DFT results

| Compound | Symmetry | Functional | Remark | Relative energy vs. Cmcm ordering [meV/atom] |
|---|---|---|---|---|
| AgNCO | Cm | SOGGA | doubtful: it includes the strain energy of another functional's geometry | 25.55 |